Calculated properties

With r²SCAN+rVV10, we obtain for (cyclopentadienyl)indium adsorbed on a-HfO2 (6.7 OH/nm²) (1.19 nm² surface unit cell) (remark: not checked against measurements; one patch of a glass that a learned potential made) a molecular adsorption energy (negative if bound) of -0.86 eV.
Calculations on the reaction HfCl4 → HfCl3* + Cl* (opening one of the surface's Si-O bonds) on dried amorphous SiO2 surface exposing strained Si sites (free OH density 1.4 nm⁻²) (lateral cell area 1.45 nm², under 10 Pa of gas) with transition-state theory on rev-vdW-DF2//r²SCAN+rVV10 (remark: this method missed its lab check on sticking probabilities; a higher saddle may lie on the way; one patch of a glass that a learned potential made; the slab has a lower form) yield a log10 of net reaction events per site per second at 150 °C, disregarding competing reactions of 4.1, a log10 of net reaction events per site per second at 250 °C, disregarding competing reactions of 4.0, a log10 of net reaction events per site per second at 350 °C, disregarding competing reactions of 3.6 and a log10 of net reaction events per site per second at 450 °C, disregarding competing reactions of 3.2.
With r²SCAN+rVV10, we obtain for the reaction SiMe2(nOct)(NMe2) → C12H28NSi* + H* (by C-H scission, on the surface's metal atoms; SiMe2(nOct)(NMe2) = (dimethylamino)dimethyl(octyl)silane) on bare (100) face of TiN (1.78 nm² surface unit cell) (remark: crowded by its periodic images) a q_Bader of the reacting Ti atom at the transition state of 1.82 e, a q_Bader of the reacting C atom at the transition state of 0.07 e and a q_Bader of the reacting H atom at the transition state of -0.23 e.
With optB88-vdW//r²SCAN+rVV10, we obtain for the reaction MoOCl4 → MoCl4* + O* on clean Ru(10-10) surface (0.92 nm² surface unit cell) (remark: not checked against measurements; its electronic state is in doubt; r2SCAN+rVV10's magnetism here may be an artefact) a reaction energy to the adsorbed products relative to the separated reactants (annealed surface) of -6.10 eV.
Calculations on the reaction HfCp(NMe2)3 → C11H22HfN3* + H* (by C-H scission; HfCp(NMe2)3 = (cyclopentadienyl)tris(dimethylamido)hafnium) at a full inhibitor layer of aniline (bound by aniline → C6H6N* + ½ H2; 2.7 per nm²), less one molecule per cell, on bare W(110) (1.48 nm² cell, gas at 10 Pa) with transition-state theory on optB88-vdW//r²SCAN+rVV10 (remark: not checked against measurements; an unconfirmed saddle; its electronic state is in doubt; with estimated vibrations) yield an Arrhenius parameter Ea for the rate constant from the adsorbed state at 250 °C of 0.32 eV and a lg(k/s⁻¹) for the reaction starting from the adsorbed state, 250 °C of 5.1.